Task: estimate the LAK result for a sheet of SnWMoS6.
Answer: IP 6.03 eV

Task: estimate the HSE06 result for CGe<sub>3</sub>Si<sub>2</sub> (space group P3m1, #156).
Answer: D(E) averaged from about 0.2 eV below to about 0.2 eV above E<sub>F</sub> 0.064 states/eV per atom